Compound; Case; Method; Remark; Mean phonon-defect scattering rate from the mass change alone (2 THz) [ns⁻¹]; Mean phonon-defect scattering rate from the mass change alone (3 THz) [ns⁻¹]; Mean phonon-defect scattering rate from the mass change alone (4 THz) [ns⁻¹]; Mean phonon-defect scattering rate from the mass change alone (6 THz) [ns⁻¹]; Mean phonon-defect scattering rate from the mass change alone (8 THz) [ns⁻¹]; Mean phonon-defect scattering rate from the mass change alone (12 THz) [ns⁻¹]
4H-SiC; substitutional lead impurity at the carbon site (PbC), 4H polytype, hexagonal (h) C site, neutral, 1e20 defects/cm³; r2SCAN + T-matrix and Boltzmann transport; this method missed its lab check; 6.0; 89; 930; 120; 61; 80